Compound, Symmetry, Case, Theory, Remark, Result
C6H4BCl3N2Se, #12, 6 GPa, r2SCAN+D3(BJ), -, distance from C to its farthest first-shell neighbor 1.433 Å; relative volume variation -20.05 %
SnSe, -, sheet, PBEsol, doubtful, electron effective mass 0.09 m₀